MACE-MPA-0 (machine-learned potential) predicts that NiIr3 (Pm-3m) has a bulk modulus B of 341 GPa.
MACE-MPA-0 (machine-learned potential) predicts that GaAl4 (C2/m) has a bulk modulus B of 78 GPa.
DFT-LDA gives Mo3VS2Te6 (Pmm2) a bulk modulus B of 45 GPa.
GFN1-xTB (tight binding) predicts that GeCSi14 (Pm) has a bulk modulus B of 88 GPa.
PET-OMat-S (machine-learned potential) predicts that ZrWTe8 (P422) has a bulk modulus B of 25 GPa.
MACE-MPA-0 (machine-learned potential) gives K4AgAuBi2 (C2/m) a bulk modulus B of 18 GPa.
PET-OMAD-S (machine-learned potential) predicts that SnGe2Se2Te (P3m1) has a bulk modulus B of 41 GPa.
DFT (PBE) gives Zn4SO3 (P-43m) a bulk modulus B of 109 GPa.
SevenNet-l3i5 (machine-learned potential) gives RuNiGeSi (P21) a bulk modulus B of 174 GPa.
r2SCAN meta-GGA gives ordered Al0.25Ga0.75Sb (P-43m) a bulk modulus B of 55 GPa.
r2SCAN+D3(BJ)-ATM gives ordered InTe0.25Se0.25S0.5 (P3m1) a bulk modulus B of 26 GPa.
DFT (PBEsol) predicts that MnCoPdNi (Pmm2) has a bulk modulus B of 188 GPa.
MACE-MPA-0+D3(BJ) (machine-learned potential) predicts that MgSc4In2HfO12 (C2) has a bulk modulus B of 111 GPa.
SevenNet-l3i5 (machine-learned potential) predicts that ZrWC (P3m1) has a bulk modulus B of 192 GPa.
GFN1-xTB (tight binding) gives CuAu-ordered GaAs0.5P0.5 (P-4m2) a bulk modulus B of 63 GPa.
PET-OMAD-S (machine-learned potential) gives Al3Sc4N7 (C2/m) a bulk modulus B of 219 GPa.
SevenNet-0 (machine-learned potential) gives YSc3HfZrO10 (Cm) a bulk modulus B of 149 GPa.
PET-OMAD-S (machine-learned potential) gives Mg6SiSnGe (Imm2) a bulk modulus B of 47 GPa.
DFT (PBEsol) predicts that CsRbBi2F8 (P2/m) has a bulk modulus B of 48 GPa.
DFT-LDA gives ordered InSb0.75P0.25 (P-43m) a bulk modulus B of 52 GPa.
MACE-MPA-0 (machine-learned potential) gives MnRuP2 (Pmc21) a bulk modulus B of 206 GPa.
PET-OMat-S (machine-learned potential) predicts that Sn2Ge3Si3 (P3m1) has a bulk modulus B of 58 GPa.
PET-OMat-S (machine-learned potential) predicts that KNa2N9 (C2/m) has a bulk modulus B of 22 GPa.
DFT (PBEsol) gives TaNbN2 (P-6m2) a bulk modulus B of 353 GPa.
MACE-MPA-0 (machine-learned potential) gives HfZrSiGeO8 (Pm) a bulk modulus B of 121 GPa.
PET-OMat-S+D3(BJ) (machine-learned potential) predicts that Bi2Sb4Te9 (C2/m) has a bulk modulus B of 34 GPa.
DFT (PBEsol) gives CoAl7 (P2/m) a bulk modulus B of 100 GPa.
MACE-MPA-0 (machine-learned potential) predicts that W2MoSi6 (C222) has a bulk modulus B of 303 GPa.
In the lab, Cd0.5Mn0.5Te (alloy, zincblende, F-43m) shows a bulk modulus of 40 GPa (ultrasonic). SevenNet-l3i5 (machine-learned potential) predicts that CdMnTe2 (P312) (remark: not the ground state) has a bulk modulus B of 46 GPa.
MACE-MPA-0 (machine-learned potential) predicts that BiPTa2O4Se4 (Cm) has a bulk modulus B of 25 GPa.
DFT (PBE) gives B4PN3 (Pm-3m) a bulk modulus B of 263 GPa.
MACE-MPA-0 (machine-learned potential) gives CoPtNi2Si4 (P21/m) a bulk modulus B of 173 GPa.